Computed values

* Se-doped TiSi(111)/Si(001) interface (Se on Si site), 1.12×10¹⁴ per cm²: HSE (remark: an idealized interface; the same calculation in r2SCAN failed its lab check) interface segregation energy E$_{seg}$ with respect to bulk Si -2.60 eV, interfacial segregation energy relative to bulk TiSi -1.98 eV, site energy inside TiSi with respect to that inside Si -0.62 eV, n-SBH shift relative to the undoped interface 0.14 eV
* substitutional Sb on the As site at the TiN(001)/In$_{0.5}$Ga$_{0.5}$As(001) interface, 1.44×10¹⁴ per cm²: r²SCAN (remark: an idealized interface; this method failed its lab check on Si and Ge) interfacial segregation energy relative to bulk In$_{0.5}$Ga$_{0.5}$As -0.38 eV
* Al-doped ZrSi$_{2}$(010)/Si(001) interface (Al on Si site), 1.69×10¹⁴ per cm²: r²SCAN (remark: the contact is strongly strained; an idealized interface; this method failed its lab check) interface segregation energy E$_{seg}$ with respect to bulk Si -1.24 eV, interfacial segregation energy relative to bulk ZrSi$_{2}$ 0.01 eV, site energy inside ZrSi$_{2}$ with respect to that inside Si -1.25 eV
* CoSi$_{2}$(001)/Si$_{0.5}$Ge$_{0.5}$(001) interface with Al substituted for Ge or Si, 1.62×10¹⁴ per cm²: r²SCAN (remark: the contact is strongly strained; an idealized interface; this method failed its lab check) interfacial segregation energy relative to bulk Si$_{0.5}$Ge$_{0.5}$ -0.99 eV, interfacial segregation energy relative to bulk CoSi$_{2}$ -0.39 eV, dopant energy in bulk CoSi$_{2}$ relative to bulk Si$_{0.5}$Ge$_{0.5}$ -0.60 eV
* Mo_Ti at the C54-TiSi$_{2}$(111)/Si(001) interface, 1.12×10¹⁴ per cm²: r²SCAN (remark: an idealized interface; this method failed its lab check) E$_{seg}$ (bulk C54-TiSi$_{2}$ → interface) -0.06 eV, n-SBH shift relative to the undoped interface -0.02 eV
* Si$_{0.5}$Ge$_{0.5}$/Ge(001) heterojunction with H incorporated interstitially at the interface, 1.55×10¹⁴ per cm²: HSE (remark: the alloy is an ordered stand-in) interface segregation energy E$_{seg}$ with respect to bulk Ge -0.14 eV, interfacial segregation energy relative to bulk Si$_{0.5}$Ge$_{0.5}$ 0.03 eV, site energy inside Si$_{0.5}$Ge$_{0.5}$ with respect to that inside Ge -0.18 eV
* Si$_{0.5}$Ge$_{0.5}$/Si(110) heterojunction with Cu incorporated interstitially at the interface, 1.19×10¹⁴ per cm²: r²SCAN (remark: the alloy is an ordered stand-in) interface segregation energy E$_{seg}$ with respect to bulk Si 0.01 eV, interfacial segregation energy relative to bulk Si$_{0.5}$Ge$_{0.5}$ -0.20 eV, site energy inside Si$_{0.5}$Ge$_{0.5}$ with respect to that inside Si 0.21 eV
* platinum contact on GaAs, Pt(001)/GaAs(001), with germanium on the gallium site at the interface, 1.56×10¹⁴ per cm²: HSE (remark: the reference site may not be converged; an idealized interface; the same calculation in r2SCAN failed its lab check on Si and Ge) interfacial segregation energy relative to bulk GaAs -1.32 eV
* Cu_i at the Si/Si$_{0.75}$Ge$_{0.25}$(001) heterointerface, 1.66×10¹⁴ per cm²: HSE (remark: the alloy is an ordered stand-in) interfacial segregation energy relative to bulk Si$_{0.75}$Ge$_{0.25}$ -0.08 eV, interface segregation energy E$_{seg}$ with respect to bulk Si -0.02 eV, energy to move the impurity from the Si$_{0.75}$Ge$_{0.25}$ interior to the silicon interior -0.06 eV
* Cl interstitial at the Ti$_{5}$Si$_{3}$(0001)/Si$_{0.5}$Ge$_{0.5}$(111) interface, 0.63×10¹⁴ per cm²: r²SCAN (remark: the contact is strongly strained; an idealized interface; this method failed its lab check) interfacial segregation energy relative to bulk Si$_{0.5}$Ge$_{0.5}$ -1.58 eV, interfacial segregation energy relative to bulk Ti$_{5}$Si$_{3}$ 2.80 eV
* C54-TiSi$_{2}$(010)/Si(001) interface with P substituted for Si, 1.35×10¹⁴ per cm²: r²SCAN (remark: a nearly equal site gives another shift; the contact is strongly strained; the reference site may not be converged; an idealized interface; this method failed its lab check) interface segregation energy E$_{seg}$ with respect to bulk Si -0.94 eV, E$_{seg}$ (bulk C54-TiSi$_{2}$ → interface) -0.16 eV, E$_{bulk}$(C54-TiSi$_{2}$) − E$_{bulk}$(Si) of the dopant -0.78 eV
* NiGe(001) film on Ge(001) substrate, Mo on the Ni site at the interface, 1.03×10¹⁴ per cm²: HSE (remark: the contact is strongly strained; an idealized interface; the same calculation in r2SCAN failed its lab check) interfacial segregation energy relative to bulk NiGe -0.74 eV